Formula & Symmetry & System & Theory & Remark & Result \\
\hline
surface step Al(N(CH$_{3}$)$_{2}$)3* + CuI* → Al(N(CH$_{3}$)$_{2}$)3I* + Cu* at θ-CuAl$_{2}$ (101), Al/Cu termination & - & - & rev-vdW-DF2 & this method missed its lab check; the path may rise further; only an estimate, as no saddle converged & activation barrier from the separately adsorbed reactants 1.20 eV \\
pristine NiSi(010) in the Pnma setting with b as the smallest lattice parameter & - & surface Si atom (bonded to 4 Ni and Si, and to Zr of the adsorbate; 0.2 Å above the adsorbate-free surface's top heavy atom) beside intact adsorbed ZrCp(NMe2)3, surface coverage 0.44 nm⁻² & r2SCAN+rVV10 & the thin slab distorts; the surface is metastable, as it has a lower form; partly dissociated, with a bond stretched by over 18% & shortest bond length Si-Ni 2.31 Å; longest bond length Si-Ni 2.52 Å; bond length Si-Si 2.54 Å; bond length Si-Zr (to the adsorbate) 3.05 Å \\
amorphous 1:3:2 indium-gallium-zinc oxide & - & 16 O atoms (those within 4 Å of the defect) at an O vacancy with one H 2.1 Å away (charge -1; as H on metal; the missing O was bonded to 1 In, 1 Ga and 1 Zn; the metals nearest to the vacant site are Zn at 1.5 Å, Ga at 1.6 Å, In at 2.4 Å, Ga at 3.1 Å and Zn at 3.3 Å) & r2SCAN & not checked against measurements; a learned potential made the glass; the structure isn't a minimum in HSE06; metals trap two of the electrons, and in HSE06 such forms are almost never as stable as charge +1; without the cell's charged background, about 0.2 eV higher per unit of positive charge & mean initial-state O 1s binding-energy shift (relative to the same atoms without the defect) -0.07 eV \\
3C-SiC & F-43m & Ti on C's site, charge +1, 1 unpaired electron, Ti relaxed off the site, like an interstitial beside a vacancy & PBEsol (partly with r2SCAN force constants) + T-matrix & not checked against measurements; the defect's scattering is probably a little low; a charged defect's resonance can depend on the cell's size; leaves out scattering by the defect's spin or reorientation; from a small supercell, whose images affect the defect strongly; sensitive to a small gap between the defect's levels & lowest resonant phonon-scattering frequency (sharp or broad, from the scattering phase shifts) 4.7 THz \\
monoclinic HfO$_{2}$ (P21/c) alloyed with Sr and W at 3.12% and 3.12% of the metal sites, respectively & - & 0 GPa, Hf$_{30}$SrWO$_{64}$ quasirandom supercell, single configuration & r2SCAN+rVV10 & - & density 10.029 g/cm³; effective polar phonon frequency 337 cm-1 \\
polar orthorhombic HfO$_{2}$ (space group 29) with cation-site Al at 12.5% and compensating O vacancies on 3.12% of the O sublattice & - & (111) epitaxial film, biaxial strain of -2%, alloy modelled by one Hf$_{28}$Al$_{4}$O$_{62}$ SQS, spatially uniform switching where the spacer layers turn polar and the polar layers turn into spacers & r2SCAN & not checked against measurements; a more distorted form of the stress-free polar phase is lower & energy of the reversed state relative to the start, with the dopants left in place -20.9 meV per formula unit; spontaneous polarization (half the charge switched along c) 34.7 μC/cm² \\
indium zinc oxide (amorphous, 1 In per 2 Zn) & - & O atom (bonded to 2 In and 2 Zn; 2.15 Å from the defect) at an O vacancy (charge +2; the missing O was bonded to 1 In and 3 Zn; nearest metals Zn at 2.0 Å, Zn at 2.1 Å, Zn at 2.5 Å, In at 2.8 Å and In at 2.9 Å) & HSE06 on r2SCAN geometries & such values missed their lab check; a learned potential made the glass; includes a lasting rearrangement of the glass & quadrupole coupling C_Q of ¹⁷O 3.15 MHz \\
ruthenium monosilicide & Pm$\bar{3}$m, #221 & Pt interstitial (Pt$_{i}$) & optB86b-vdW on r2SCAN geometries & not checked against measurements; it pushes an atom of Si off its site & solution energy (against bulk Pt) 7.16 eV \\
indium gallium oxide (amorphous, 3 In per 1 Ga) & - & O atom (bonded to 3 In at 2.05 to 2.12 Å), pristine structure from quench run 5 & r2SCAN & such values missed their lab check; a learned potential made the glass & quadrupole coupling C_Q of ¹⁷O 4.54 MHz; field-gradient asymmetry η 0.41 \\
amorphous 1:2:1 indium-gallium-zinc oxide & - & O atom (bonded to 1 In, 1 Ga and 1 Zn at 1.83 to 2.13 Å), pristine structure from quench run 6 & HSE06 on r2SCAN geometries & such values missed their lab check; a learned potential made the glass & quadrupole coupling C_Q of ¹⁷O 4.97 MHz \\
cluster of 5 Al atoms on the bare RuO$_{2}$(110) surface & - & adsorption only, no surface reaction & PBEsol & the same calculation in r2SCAN+rVV10 missed its lab check; a larger cell may hold a lower, longer shape; rests on an intact structure that is metastable against reacting with the surface; the slab's magnetism may be an artefact; the flat form isn't level & energy of the heaped or upright form less the flat-lying form 0.51 eV \\
HfO2 & Pca21 & Sr on Hf's site, charge -1, spin 1/2, about C1 symmetry, nucleus: Sr with 8 O at 2.32 to 3.04 Å, part of the defect, 2.33 Å from the atom with the most spin & HSE06 & this charge is never the stable one; the electron may be partly the host's own & net f spin on the atom (in its PAW sphere) 0.003 electrons \\
Cl_O-doped α-Ga$_{2}$O$_{3}$ (R-3c) at 2.08% O-site occupancy (1.3×10^21 cm^-3) & - & periodic neutral impurities, r2SCAN lattice of the undoped host, spin-orbit coupling neglected & HSE06 on r2SCAN geometries & not checked against measurements & shift of the valence band edge on doping (aligned at the host's cores) -0.020 eV; spectral weight kept by the valence band edge 96 %; share of the valence band edge on Cl 2.5 %; shift of the conduction band edge on doping (aligned at the host's cores) -0.113 eV; spectral weight kept by the conduction band edge 98 %; share of the conduction band edge on Cl 0.9 % \\
dissociation of adsorbed SiI$_{2}$N(CH$_{3}$)$_{2}$ into adsorbed SiIN(CH$_{3}$)$_{2}$ and I on Mo/Si-terminated tetragonal MoSi$_{2}$(110) & - & - & rev-vdW-DF2 & this method missed its lab check; an adsorbate has partly split; no saddle was found on the path & energy of the proposed path's top above the adsorbed reactant 0.01 eV \\
amorphous 2:1:2 indium-gallium-zinc oxide & - & O atom (bonded to 2 In and 1 Zn; 3.92 Å from the defect) at an O vacancy with one H 2.2 Å away (charge -1; as H on metal; the missing O was bonded to 1 In and 3 Zn; the metals nearest to the vacant site are Zn at 1.5 Å, In at 1.9 Å, Zn at 2.4 Å, Zn at 2.5 Å and Zn at 3.7 Å) & LAK on r2SCAN geometries & such values missed their lab check; a learned potential made the glass; metals trap two of the electrons, and in HSE06 such forms are almost never as stable as charge +1 & quadrupole coupling C_Q of ¹⁷O 5.86 MHz \\
monoclinic zirconia & - & substitutional vanadium on the Zr site, charge 0, spin 1/2, about C1 symmetry, nucleus: Zr with 7 O at 2.04 to 2.29 Å, 3.15 Å from the atom with the most spin & HSE06 & hardly checked against measurements for such a metal; the isotropic part lacks core polarization & axial ⁹¹Zr hyperfine coupling b (A∥ = a + 2b) -1.07 MHz \\
reaction MoO2(acac)2* → MoO2(acac)* + acac* on Mo(321) & - & acac: acetylacetonate & rev-vdW-DF2 & this method puts whole depositions too far uphill & reaction energy (each species adsorbed separately) -1.91 eV \\
zinc-blende gallium arsenide & F$\bar{4}$3m, #216 & substitutional Sn on the As site (Sn$_{As}$), total magnetization (μB): 1 for q = 0, 0 for q = -1 & HSE06 & - & mass-weighted displacement ΔQ between the charge states (0/-1) 1.86 amu^½ Å; largest displacement of an atom between the charge states (0/-1) 0.09 Å \\
5-atom bismuth cluster supported on monolayer PtSe$_{2}$ in the 1T phase & - & best structure from the search, no reaction with the substrate & r2SCAN+rVV10 & this method missed its lab check & binding energy per atom against isolated adatoms (positive if bound) 1.47 eV; energy to detach one atom as an isolated adatom 1.21 eV; binding energy per atom against free atoms (positive if bound) 2.09 eV; energy to split into adsorbed clusters of 3 and 2 atoms 2.13 eV \\
I-doped cubic ZnS (F-43m) with 3.12% of the S sites substituted (8.0×10²⁰ cm⁻³) & - & periodic neutral impurities, r2SCAN lattice of the undoped host, spin-orbit coupling neglected & LAK on r2SCAN geometries & not checked against measurements; the sampled k-points may miss some valleys & Fermi level above the conduction band edge 0.890 eV \\
Al3Hf & I4/mmm & free-standing 0.44 nm diameter [001] nanowire, D022 structure, 8 atoms per repeat, as Al6Hf2 & PBEsol on rescaled r2SCAN geometries & not checked against measurements; partly reconstructed from the ideal cut & excess energy over the bulk crystal (0 K) 1.963 eV/atom; excess energy per nominal surface area (0 K) 2.05 J/m² \\
reaction HfCp2N* + H* → HfCpN* + CpH* on Hf/N-terminated HfN(100) & - & - & harmonic transition-state theory on RPBE//rev-vdW-DF2 & the saddle is only one stage's, and another may be higher; the barrier may be far too high, as the path may not begin at the reactant's lowest pose; DFT didn't follow the whole path & log10 of the backward rate constant in s⁻¹ (300 °C, per site at unit coverages) 1.4 \\
α-Al$_{2}$O$_{3}$(0001) (hydroxylated, bridging OH: 15.3 nm⁻²) & - & band of the O-H stretch of hydrogen-bonded OH bonded to two Al (2 modes per cell) at the reacting site after the step O-SiMe3* + TiCl4 → O-TiCl3* + SiMe3Cl (earlier: SiMe3(NMe2) binds at O-H and loses NMe2 as HNMe2), slab model with a cell area of 1.4 nm² & r2SCAN+rVV10 & not checked against measurements; the product may have lower forms & infrared intensity (per cell, field normal to the surface) 78 km/mol \\
GaEt3 adsorbed on fluorinated bixbyite In2O3(111), with 3.4 bridging F per nm² & - & coverage 0.56 per nm², reacted: split into GaC4H10 (on F and O) and C2H5 (on O), 1 Ga-C bond opened & RPBE-D3//r2SCAN+rVV10 & not checked against measurements; electrons probably enter the slab's conduction band, so it's sensitive to the cell and method; other products may be lower & reactive adsorption energy from the gas (negative if exothermic) -2.02 eV \\
Ir & Fm-3m & cleavage through a sheet of Ge on Ir sites in the (111) plane, 3.91 Ge per nm² or 1 per 4 primitive cells of the plane, neutral cell, cut between atomic planes 2.22 Å apart & r2SCAN & this method missed its lab check & change in the relaxed work of separation per Ge atom (its segregation energy from the crystal to the new surface, negative if it embrittles) -1.11 eV; relative change in the relaxed work of separation (from the pure crystal's) -13.8 % \\
a free-standing (001) film of 6 cation layers cut from polar orthorhombic (Pca21) Hf0.5Zr0.5O2 & - & polar axis c, Hf and Zr in alternate planes, 1×2 cell, with 2 × (OH⁻ added on the positive face and H⁺ added on the negative face), doped with 2 In for Hf and 1 O vacancy per 53 Å² cell, dopants in the middle layers & LDA on r2SCAN+rVV10 geometries & not checked against measurements; includes a rearrangement of a face; sensitive to the arrangement of H; its sign can depend on which middle layer the dopants took & change on doping in the vacuum-level step (polarization's positive face minus polarization's negative face) -1.21 eV \\
zinc-blende SiGe & - & vanadium interstitial, an ordered alloy, charge +2, spin 3/2, about Td symmetry, nucleus: Ge with 4 Si at 2.40 to 2.46 Å and 1 V at 2.82 Å, 2.82 Å from the atom with the most spin, mean of 6 alike & PBEsol on HSE06 geometries & - & net spin on the atom (in its Voronoi cell) 0.067 electrons \\
hydrogen interstitial defect in a-In-Al-O, In/Al = 2/1 & - & avg. over sites & HISS & a learned potential made the glass; not checked against measurements; leaves out levels buried in the valence band, so may be too shallow; some of its traps are shallow in r2SCAN, and may ionise in a larger cell & filled Kohn-Sham defect level relative to the conduction band minimum (charge -1, as a hydroxyl beside two trapped electrons) -1.06 eV \\
adsorbate-free anatase TiO$_{2}$(101) & - & reaction MeOH → OMe* + H* (dissociative adsorption), computational cell spanning 1.16 nm^2 & HSE06-D3(BJ)//r2SCAN+rVV10 & r2SCAN+rVV10 missed its lab check on barriers & activation barrier (from the adsorbed state) 0.77 eV; transition-state energy (relative to the separated reactants) -0.33 eV; reverse barrier 0.49 eV \\
amorphous In-Zn oxide (In:Zn = 5:1) & - & O atom (bonded to 3 In; 3.40 Å from the defect) at an O vacancy with one H 3.7 Å away (charge -1; as H on metal; the missing O was bonded to 3 In; the metals nearest to the vacant site are In at 1.9 Å, In at 2.0 Å, In at 2.4 Å, In at 2.7 Å and Zn at 4.0 Å) & r2SCAN & not checked against measurements; a learned potential made the glass; the structure isn't a minimum in HSE06; it may ionize in a larger cell; metals trap two of the electrons, and in HSE06 such forms are almost never as stable as charge +1; without the cell's charged background, about 0.2 eV higher per unit of positive charge; with the core hole its sign may differ & initial-state O 1s binding-energy shift (relative to its element's mean in the defect-free film) 0.15 eV; initial-state O 1s binding-energy shift (relative to the same atom without the defect) 0.00 eV \\
antiferrodistortive strontium titanate & - & substitutional Mn on the Ti site (Mn$_{Ti}$), charge -1, spin 2, about C1 symmetry, nucleus: Ti with 6 O at 1.80 to 2.05 Å, 3.89 Å from the atom with the most spin & DD-PBE0 on HSE06 geometries & not checked against measurements; some of the distortion may be the host's own & quadrupole coupling eQVzz/h of ⁴⁷Ti -21.3 MHz \\
zinc-blende gallium phosphide & F$\bar{4}$3m, #216 & substitutional Ti on the Ga site (Ti$_{Ga}$), total magnetization (μB): 1 for q = 0, 2 for q = -1 & HSE06 & such energies were too low in their lab check & vertical emission energy if radiative (electron capture at charge 0) 0.62 eV; vertical photoionization energy (electron release from charge -1) 0.82 eV; vertical emission energy if radiative (hole capture at charge -1) 1.44 eV; vertical photoionization energy (hole release from charge 0) 1.64 eV \\